According to rev-vdW-DF2//r2SCAN+rVV10, the reaction Sn* + MoF6(g) → [1 Mo in Sn's place, with 2 F adsorbed]* + SnF4(g) at a top Sn atom (originally bonded to 5 O) on bare rutile SnO2(110) (1.29 nm² cell) (remark: not checked against measurements; sensitive to the slab's thickness) has a reaction energy for the conversion step of -0.28 eV.
According to RPBE//r2SCAN+rVV10, the reaction Zn* + MoF6(g) → [1 Mo in Zn's place, with 4 F adsorbed]* + ZnF2(g) at a top Zn atom (originally bonded to 3 O) on clean (10-10)-oriented slab of wurtzite ZnO (lateral cell area of 1.34 nm²) (remark: not checked against measurements) has a reaction energy for the conversion step of -1.03 eV.
According to rev-vdW-DF2//r2SCAN+rVV10, the reaction Y* + WF6(g) → [1 W in Y's place, with 3 F adsorbed]* + YF3(g) at a top Y atom (originally bonded to 5 O) on (111)-oriented bixbyite Y<sub>2</sub>O<sub>3</sub> with a clean surface (lateral cell area of 1.94 nm²) (remark: not checked against measurements) has a reaction energy for the conversion step of -4.69 eV.
According to rev-vdW-DF2//r2SCAN+rVV10, the reaction In* + GaCl3(g) → [1 Ga in In's place]* + InCl3(g) at a top In atom (originally bonded to 5 O) on (111)-oriented bixbyite In<sub>2</sub>O<sub>3</sub> with a clean surface (lateral cell area of 1.78 nm²) (remark: not checked against measurements) has a reaction energy for the conversion step of 0.15 eV.
According to HSE06-D3(BJ)//r2SCAN+rVV10, the reaction Mg* + SnCl4(g) → [1 Sn in Mg's place, with 2 Cl adsorbed]* + MgCl2(g) at a top Mg atom (originally bonded to 5 O) on clean MgO(100) slab (lateral cell area of 1.41 nm²) (remark: not checked against measurements) has a reaction energy for the conversion step of -0.06 eV.
According to ωB97M-V//r2SCAN+rVV10, the reaction Al* + MoF6(g) → [1 Mo in Al's place, with 3 F adsorbed]* + AlF3(g) at a top Al atom (originally bonded to 3 O) on clean (0001)-oriented α-Al<sub>2</sub>O<sub>3</sub> slab (lateral cell area of 1.37 nm²) (remark: not checked against measurements) has a reaction energy for the conversion step of -4.46 eV.
At the rev-vdW-DF2//r2SCAN+rVV10 level, the reaction Hf* + SiCl4(g) → [1 Si in Hf's place]* + HfCl4(g) at a top Hf atom (originally bonded to 5 O) on pristine amorphous HfO<sub>2</sub> surface (lateral cell area of 1.19 nm²) (remark: not checked against measurements; one patch of a glass that a learned potential made) shows a reaction energy for the conversion step of -0.12 eV.
At the HSE06-D3(BJ)//r2SCAN+rVV10 level, the reaction Cu* + NbF5(g) → [1 Nb in Cu's place, with 3 F adsorbed]* + CuF2(g) at a top Cu atom (originally bonded to 3 O) on clean CuO(111) slab (lateral cell area of 1.39 nm²) (remark: not checked against measurements; r2SCAN+rVV10 distorts this crystal's cell) shows a reaction energy for the conversion step of 0.35 eV.